Simulation summary

| crystal | symmetry | method | result |
|---|---|---|---|
| ZrCo4Au | F-43m | r²SCAN | mean net atomic charge of Zr from Bader analysis 1.64 e; mean net atomic charge of Co from Bader analysis -0.19 e; mean net atomic charge of Au from Bader analysis -0.88 e |
| MgNi9Ge2 | P4/mmm | r²SCAN | mean net atomic charge of Mg from Bader analysis 1.59 e; mean net atomic charge of Ni from Bader analysis -0.22 e; mean net atomic charge of Ge from Bader analysis 0.21 e |
| La3RuSn2 | Pnma | r²SCAN | mean net atomic charge of La from Bader analysis 1.31 e; mean net atomic charge of Ru from Bader analysis -1.26 e; mean net atomic charge of Sn from Bader analysis -1.33 e |
| Sr5AgZn2 | I4/mcm | r²SCAN | mean net atomic charge of Sr from Bader analysis 1.12 e; mean net atomic charge of Ag from Bader analysis -2.26 e; mean net atomic charge of Zn from Bader analysis -1.60 e |
| Cs3Zr2P5S18 | Cc | r²SCAN+rVV10 | mean net atomic charge of Cs from Bader analysis 0.86 e; mean net atomic charge of Zr from Bader analysis 2.17 e; mean net atomic charge of P from Bader analysis 1.64 e; mean net atomic charge of S from Bader analysis -0.84 e |
| Ti5Nb2Rh | Fmm2 | r²SCAN | mean net atomic charge of Ti from Bader analysis 0.80 e; mean net atomic charge of Nb from Bader analysis -0.92 e; mean net atomic charge of Rh from Bader analysis -2.18 e |
| CuAlGeTe4 | I-4 | r²SCAN+rVV10 | mean net atomic charge of Cu from Bader analysis 0.21 e; mean net atomic charge of Al from Bader analysis 1.96 e; mean net atomic charge of Ge from Bader analysis 0.42 e; mean net atomic charge of Te from Bader analysis -0.65 e |
| RbAcPd2H6 | C2/c | r²SCAN | mean net atomic charge of Rb from Bader analysis 0.81 e; mean net atomic charge of Ac from Bader analysis 2.01 e; mean net atomic charge of Pd from Bader analysis -0.21 e; mean net atomic charge of H from Bader analysis -0.40 e |
| Au9InBi2 | P-1 | r²SCAN | mean net atomic charge of Au from Bader analysis -0.24 e; mean net atomic charge of In from Bader analysis 0.86 e; mean net atomic charge of Bi from Bader analysis 0.66 e |
| Sc3TeSe2 | Immm | r²SCAN | mean net atomic charge of Sc from Bader analysis 1.55 e; mean net atomic charge of Te from Bader analysis -1.43 e; mean net atomic charge of Se from Bader analysis -1.60 e |
| Ti3VZn2 | Cmmm | r²SCAN | mean net atomic charge of Ti from Bader analysis 0.95 e; mean net atomic charge of V from Bader analysis -0.56 e; mean net atomic charge of Zn from Bader analysis -1.14 e |
| FrGa3I8 | C2/m | r²SCAN+rVV10 | mean net atomic charge of Fr from Bader analysis 0.86 e; mean net atomic charge of Ga from Bader analysis 0.90 e; mean net atomic charge of I from Bader analysis -0.45 e |